Computed values

amorphous Zn₀.₇₁Ga₀.₁₉Sn₀.₁Ox by r2SCAN+rVV10 (remark: a learned potential made the glass) -> volumetric mass density 5.594 g cm⁻³, Young's modulus 98.350 GPa, average cation coordination number 4.399, mean bond distance 1.977 Å, energy of formation -1.671 eV per atom
amorphous Hf73Si27 oxide by r2SCAN+rVV10 (remark: a learned potential made the glass) -> density d 7.47 g cm⁻³